DFT results

Crystal	Symmetry	Case	Method	Remark	Result
Mn5Si3-type Si3Zr5	-	Au dopant on a Zr site (Au_Zr) (8-fold site), on 1 of 20 sublattice sites	DFT-r2SCAN	-	N(E) within ~0.4 eV of EF 0.525 states/eV per atom
cubic Ca2Rh(111) slab	#225	15.7 Å thick film	HSEsol	-	N(E) within ~0.2 eV of EF 0.657 states/eV per atom
monoclinic In3NPSb	#8	neutral In vacancy defect (Vac_In) (site 5 of 6), periodic cell with 36 atoms	DFT-r2SCAN	doubtful: the result may have an error that comes from the set-up or the analysis	average outward movement of the atoms coordinating the defect site 0.501 angstrom
Ag4Cu5	-	(001) thin film, approximately 12 Å thick, {531} in cubic notation, with aluminum replacing the outermost silver	optB88-vdW	-	electron work function 4.4 eV